Simulation summary

InZnTi (P6_3/mmc) | MACE-MPA-0 (machine-learned potential) (remark: without LO-TO splitting) | maximum zone-center phonon frequency (no LO-TO splitting): 204 cm⁻¹